chlorine transfer to the surface (SiH₃Cl* → SiH₃* + Cl*) on Si-terminated NbSi₂(10-12) with an initial Si adatom density of 13.7 nm⁻², 1.53 nm² cell
functional: r²SCAN+rVV10//rev-vdW-DF2
remark: not checked against measurements; the surface itself rearranges; the layer has a lower arrangement that the search missed
reaction energy E_rxn, non-interacting separate adsorbates: -1.14 eV